First-principles data

Task: estimate the transition-state theory on rev-vdW-DF2//r2SCAN+rVV10 result for the etch step (*Si)3Si(NH2) + HF(g) → (*Si)2SiF(NH2) + *SiH (HF breaking the Si-Si back bond) on (111)-oriented silicon in which every top surface atom carries one H atom (periodic slab with a lateral area of 1.15 nm²) (remark: r2SCAN+rVV10 missed its lab check on barriers).
Answer: decadic logarithm of the barrier-crossing frequency per vacant site in s⁻¹ from the gas at 1 Torr and 25 °C -19.5, decadic logarithm of the barrier-crossing frequency per vacant site in s⁻¹ from the gas at 1 Torr and 250 °C -10.1, decadic logarithm of the barrier-crossing frequency per vacant site in s⁻¹ from the gas at 1 Torr and 600 °C -5.0, log10 of the forward rate constant (s⁻¹) at 25 °C, starting from the adsorbed reactant -17.5, log10 of the forward rate constant (s⁻¹) at 250 °C, starting from the adsorbed reactant -4.8 and log10 of the forward rate constant (s⁻¹) at 600 °C, starting from the adsorbed reactant 2.1

Q: What does HSE06 on r2SCAN geometries give for an O atom (bonded to 2 In and 1 Ga at 1.79 to 2.18 Å) in InGaZnO4 (amorphous) (sample 7, generated by quenching, no defect introduced) (remark: such values missed their lab check; a learned potential made the glass)?
A: The ¹⁷O C_Q is 3.79 MHz.

Q: What does PBEsol on HSE06 geometries give for the Ge_Si-Ge_Si complex in α-quartz SiO2 in No. 154 (charge state -1, total spin 1/2, approximate point group C1) (remark: this charge is never the stable one)?
A: The sum of Ge atomic spin populations is 0.40 electrons, the sum of O atomic spin populations is 0.58 electrons and the sum of Si atomic spin populations is 0.02 electrons.

Task: estimate the HSE06 on r2SCAN+rVV10 geometries result for a substrate-free TiO2 film (tetragonal rutile, P42/mnm) with (100) orientation and 6 layers of cations (unpassivated) (remark: not checked against measurements; these methods wrongly put other TiO2 phases below rutile).
Answer: energy difference ΔE relative to the bulk tetragonal rutile (P42/mnm) phase 215.0 meV per cation

Q: What does PBE0-D3(BJ) on r2SCAN+rVV10 geometries give for the reaction Ge-S + HF → Ge-F + H-S of one molecule with one Ge-S bond in amorphous phase of GeS2 (attack on the Ge of an GeS4 unit at one 2.25 Å bond chosen for a low saddle point, leaving S shared by 2 Ge with a bridging angle of 104°) (remark: barely checked against measurements; a learned potential made the glass; other bonds change too; probably about 0.2 eV too low, to judge by coupled cluster on molecules; the highest of 2 saddles; a higher saddle may lie on the way)?
A: The activation energy relative to the molecule's lowest-energy state next to the bond is 0.11 eV.

Q: What does HSE06-D3(BJ)//r2SCAN+rVV10 give for the etch step Cl2(g) → Cl (on 1 Mg) + Cl (on 1 O) (Cl2 breaking its Cl-Cl bond) on bare MgO(100) (1.41 nm² cell) (remark: not checked against measurements)?
A: The reactant adsorption energy (negative if bound) is -0.64 eV and the energy change on forming the product from the separated reactants is -0.12 eV.

Task: estimate the r2SCAN+rVV10 result for a C atom (bonded to O and Co) of intact adsorbed CoCp(CO)2 on bare TiN(100) surface (adsorbed at a surface density of 0.86 × 10¹⁴ per cm²) (remark: partly dissociated, with a bond stretched by over 18%).
Answer: C–O bond length 1.16 angstrom, C–Co bond length 1.73 angstrom and vertical offset Δz from the highest non-H atom of the pre-adsorption surface 2.5 angstrom

Task: estimate the transition-state theory on PBEsol with r2SCAN+rVV10's prefactor result for a single Co adatom on Mo(110) with 0.25 ML W substituted into the top layer (remark: not checked against measurements; functionals disagree on its spin; the added element's arrangement is assumed).
Answer: jump rate per path along the easiest diffusion direction at 25 °C 35 s⁻¹, jump rate per path along the easiest diffusion direction at 100 °C 5400 s⁻¹, jump rate per path along the easiest diffusion direction at 250 °C 1.7e+06 s⁻¹ and jump rate per path along the easiest diffusion direction at 400 °C 4.1e+07 s⁻¹